Calculated properties

Q: What does RPBE ΔSCF on r²SCAN+rVV10 geometries give for a surface Ni atom (bonded to 4 Si, and to O of the adsorbate; 0.1 Å above the adsorbate-free surface's top heavy atom) beside intact adsorbed acetic acid on bare Pnma-NiSi(010) (shortest cell edge along b) (at a coverage of 0.89/nm²) (remark: its lab check passed, but had no case like this; the thin slab distorts; the surface is metastable, as it has a lower form; at best metastable, as a reacted form is lower)?
A: The EB(Ni 2p3/2) − EB(substrate Ni 2p3/2) is -0.94 eV.